r²SCAN run on Na2ZnGeO4 (Pc, no. 7) finished: calculated direct gap Eg^dir = 3.41 eV
HSE run on CaDy2ThS6 (P2_1/m, no. 11) (remark: 4f levels left out) finished: calculated direct gap Eg^dir = 1.57 eV
HSE run on CsLaZnTe3 (Cmcm) finished: calculated direct gap Eg^dir = 2.29 eV [measured: band gap = 2.12 eV (orthorhombic, approximate)]
HSE run on CsAgAu2S2 (C2/m, no. 12) finished: calculated direct gap Eg^dir = 2.45 eV
HSE run on ScBeAlC2 (P2/m, no. 10) finished: calculated direct gap Eg^dir = 0.93 eV
r2SCAN+rVV10 run on barium imide (Cmcm, no. 63) finished: calculated direct gap Eg^dir = 1.83 eV
HSE run on NaLaPo2 (Fd-3m) finished: calculated direct gap Eg^dir = 1.66 eV
r²SCAN run on Rb2ScAlGe2 (P-4m2, no. 115) finished: calculated direct gap Eg^dir = 1.19 eV
HSE run on NaBaAl4O6N (P31c, no. 159) finished: calculated direct gap Eg^dir = 6.45 eV
HSE run on Pb6PtI14 (P-1) finished: calculated direct gap Eg^dir = 2.26 eV
HSE run on TlGeS (P-3m1, no. 164) finished: calculated direct gap Eg^dir = 0.66 eV
r2SCAN+rVV10 run on PIBr4 (R-3m, no. 166) finished: calculated direct gap Eg^dir = 1.73 eV